Calculated properties

TASK run on Pd2Pt2Al in C2/m, no. 12 finished: average DOS within approximately ±0.2 eV of the Fermi level = 0.696 states/eV per atom
mBEEF run on SrHgIn2Ge in I4mm, no. 107 finished: average DOS within approximately ±0.2 eV of the Fermi level = 0.306 states/eV per atom
TPSS run on MgSiSb2 in Cm finished: average DOS within approximately ±0.2 eV of the Fermi level = 0.094 states/eV per atom
DFT (PBEsol) run on MgSiN2 in R-3m finished: average DOS within approximately ±0.2 eV of the Fermi level = 0.078 states/eV per atom
DFT (PBEsol) run on ruthenium monoaluminide (RuAl) in P4mm, no. 99, lattice fixed to that of AgAl (remark: doubtful: a control may not isolate what it is meant to, or may not be quite as described) finished: average DOS within approximately ±0.2 eV of the Fermi level = 0.817 states/eV per atom
HSE06 hybrid DFT run on La2Zn3 in P-3m1, no. 164, lattice fixed to that of Sr2Zn3 finished: average DOS within approximately ±0.2 eV of the Fermi level = 0.754 states/eV per atom
DFT (PBEsol) run on CaCu2Al3 in P6/mmm, no. 191 finished: average DOS within approximately ±0.2 eV of the Fermi level = 0.272 states/eV per atom, shear modulus (VRH average) = 64.10 GPa, E_Hill = 154.8 GPa, elastic tensor component C11 = 157.9 GPa, elastic tensor component C12 = 43.86 GPa, elastic tensor component C13 = 48.50 GPa
HSE12s run on PtAl4Sn in P4/mmm, no. 123, lattice fixed to that of PtAl4Ge finished: average DOS within approximately ±0.2 eV of the Fermi level = 0.157 states/eV per atom